SiO₂ (amorphous, surface OH: 4.1 nm⁻²), band of the C-C stretch of CH2 bonded to C and Si (mixed with the C-C stretch of CH3 bonded to C; rock of CH3 bonded to C; one mode per cell) at the reacting site after the step O-H* + O-Si(nPr)Cl2* → (O)2Si(nPr)Cl* + HCl (earlier: Si(nPr)Cl3 binds at O-H and loses Cl as HCl), 1.5 nm² cell; DFT-PBEsol (remark: not checked against measurements; one small patch, and a learned potential made the glass; the product may have lower forms; rough, from few k-points); IR band intensity per simulation cell (sum over both field directions parallel to the surface): 8.7 km/mol